PBE0-D3(BJ) on r²SCAN+rVV10 geometries run on B/P co-doped amorphous silica (3 B and 2 P per 14 Si, Si₂₈B₆P₄O₇₅ supercell), reaction B-O + H2S → B-SH + H-O of one molecule with one B-O bond, at one 1.37 Å bond of the attacked BO3 unit, selected for low transition-state energy, the leaving O bridging 1 B and 1 Si at an angle of 118° (remark: the glass is a bond-switching model; the attacked bond doesn't fully break; a higher saddle may lie on the way) finished: computed transition-state band gap at Γ = 6.85 eV
hybrid DFT (HSE06) run on monoclinic zirconium dioxide, complex formed by a H interstitial and Zr-site Ta (Hᵢ–Ta_Zr), charge +1, spin 1/2, about C1 symmetry, nucleus: Ta with 7 O at 2.06 to 2.20 Å and 1 H at 2.36 Å, part of the defect and with the most spin (remark: transition-metal guests' couplings missed their lab check; this charge is never the stable one; much of the isotropic part may be the PAW potential's error; the PAW potential made test molecules' isotropic parts too large; the orbital term is left out, and may be large; the isotropic part lacks core polarization; in a test radical the isotropic part was over 25% off the all-electron value) finished: isotropic hyperfine coupling constant of ¹⁸¹Ta = -450 MHz
hybrid DFT (HSE06) run on gallium nitride (GaN), complex formed by Ga-site Mg and Ga-site B (Mg_Ga–B_Ga), ground-state configuration in each charge state (remark: not checked against measurements) finished: V_rel (q = 0) = -3.6 Å^3, slope of the defect formation energy versus biaxial strain in the (001) plane (tensile positive) for charge state 0 = 0 meV/%, strain derivative of the defect formation energy for uniaxial stress along [100] (tensile strain positive), charge state 0, minimum over defect orientations = -25 meV/%, strain derivative of the defect formation energy for uniaxial stress along [100] (tensile strain positive), charge state 0, maximum over defect orientations = 40 meV/%
r²SCAN+rVV10//rev-vdW-DF2 run on CH2NHC adsorbed on Co/Si-terminated CoSi2(110) (remark: the same calculation in rev-vdW-DF2 missed its lab check) finished: formation energy taking CH₄(g), NH₃(g) and H₂(g) as reference states = 2.93 eV
r²SCAN+rVV10//rev-vdW-DF2 run on CoCl on the Co/Si-terminated (100) surface of CoSi at an initial Cl coverage of 8.5 atoms nm⁻², 1.17 nm² of surface per periodic cell (remark: the same calculation in rev-vdW-DF2 missed its lab check on clean surfaces; the surface itself rearranges; the energy of spin polarization is rev-vdW-DF2's; the layer rearranges into a higher form than its reference, and a lower one may exist; an adsorbed state may be short-lived; the slab's lower magnetic state isn't used) finished: adsorption energy penalty vs. the clean surface (positive = weaker binding) = 1.87 eV
ωB97M-V//ωB97X-D3(BJ) run on gaseous Pt(CH3O)F5 (remark: a species has a lower, rearranged form) finished: lowest-energy spin multiplicity = 3
r²SCAN+rVV10 on rev-vdW-DF2 geometries run on bare Co(0001), ordered monolayer of the carboxylic acid C7HF5O2 (R-COOH → RCOO* + ½ H2, R = pentafluorophenyl), 3.17 molecules per nm², 2 per cell (remark: this kind of calculation missed its lab check; such changes were mostly too negative) finished: work function shift ΔΦ on coating = 0.01 eV
RPBE on r²SCAN geometries run on orthorhombic dimolybdenum carbide (Mo₂C) (Pbcn), Mo-site Mg (Mg_Mo) (remark: not checked against measurements) finished: Mg impurity formation energy, referenced to bulk Mg and bulk Mo = 0.75 eV